1. In2HfGeTe6 (P21/m): r2SCAN magnetization M 0.00 μB per atom
2. Bi2TeSe5 (R-3m): r2SCAN+rVV10 magnetization M 0.00 μB per atom
3. Rh2Zn2H (Cmce): r2SCAN magnetization M 0.00 μB per atom
4. FeRhAl2 (P4/nmm): r2SCAN (remark: the magnetic order is undecided) magnetization M 0.59 μB per atom
5. LaMn2Ni3 (Cmmm): r2SCAN magnetization M 0.00 μB per atom
6. BeInAlSiN4 (Pc): HSE06 magnetization M 0.00 μB per atom
7. FeGaAl2 (P42/mnm): r2SCAN magnetization M 0.00 μB per atom
8. Ga3N2 (Pm): r2SCAN magnetization M 0.00 μB per atom
9. ScCoPdSn (P4/nmm): r2SCAN (remark: the magnetic order is undecided) magnetization M 0.34 μB per atom
10. MnCo2Ir (P4/nmm): r2SCAN magnetization M 1.49 μB per atom
11. V2MoO5 (C2/c): r2SCAN+U (remark: the magnetic order is undecided) magnetization M 0.35 μB per atom
12. GdZrO4 (P-1): r2SCAN (remark: the magnetic order is undecided) magnetization M 0.06 μB per atom
13. FeTiSnO6 (P-1): r2SCAN+U+rVV10 (remark: the magnetic order is undecided) magnetization M 0.06 μB per atom
14. silver orthovanadate (P212121): r2SCAN magnetization M 0.00 μB per atom
15. ZrNbFe4 (F-43m): r2SCAN magnetization M 1.26 μB per atom
16. Mg2MoO5 (C2/c): r2SCAN magnetization M 0.00 μB per atom
17. Mn2MoO6 (P42/mnm): r2SCAN+U magnetization M 0.89 μB per atom
18. iron(III) bromide (R-3c): r2SCAN+U+rVV10 magnetization M 0.00 μB per atom
19. TaMn2GeC2 (P63/mmc): r2SCAN magnetization M 0.00 μB per atom
20. Cd2SeI2 (P-3m1): r2SCAN+D4 magnetization M 0.00 μB per atom
21. ZrTi2Si (P42/n): r2SCAN magnetization M 0.00 μB per atom
22. NiScAlS4 (P4122): r2SCAN+rVV10 magnetization M 0.00 μB per atom
23. YMo2N5 (C2): r2SCAN+rVV10 magnetization M 0.00 μB per atom
24. Co2O(AsO4) (C2/c): r2SCAN+U magnetization M 0.00 μB per atom